DFT results

r2SCAN molecular dynamics run on rearranged form of bare monoclinic HfO2(001), one impact of a neutral 25 eV Ar atom, incident along the normal, aimed at a point 0.1 Å from the highest Hf atom, on a line that passes 1.72 Å from O at the top and 0.10 Å from Hf 0.9 Å below the top, slab at 0 K (remark: not checked against measurements; one trajectory, not a mean) finished: number of ruptured substrate bonds in the final configuration = 0.00